Calculated properties

## MoCoP [Pnma]
r2SCAN results
root-mean-square Fermi velocity: 2.57 10⁵ m/s
plasma frequency along a: 1.54 eV
plasma frequency along b: 2.71 eV
plasma frequency along c: 2.37 eV

## ordered Hf0.5Zr0.5 [P-6m2]
r2SCAN results
root-mean-square Fermi velocity: 4.57 10⁵ m/s
plasma frequency along a: 4.00 eV
plasma frequency along b: 4.00 eV
plasma frequency along c: 3.80 eV

## Cu2Si [P63/mmc]
r2SCAN results
root-mean-square Fermi velocity: 8.36 10⁵ m/s
plasma frequency along a: 6.08 eV
plasma frequency along b: 6.08 eV
plasma frequency along c: 7.06 eV

## KGa2F6 [F-43m]
r2SCAN results
root-mean-square Fermi velocity: 5.33 10⁵ m/s
plasma frequency along a: 2.88 eV
plasma frequency along b: 2.88 eV
plasma frequency along c: 2.88 eV